Calculated properties

[r²SCAN] MoP (P-6m2), dilute O solute on P's site: heat of solution at saturation = 2.47 eV, change of volume = -2.4 Å³ per solute atom, strongest binding with a neighbouring vacancy = 0.85 eV
[r²SCAN] W5Si3 (I4/mcm), dilute C solute on Si's site: heat of solution at saturation = 2.65 eV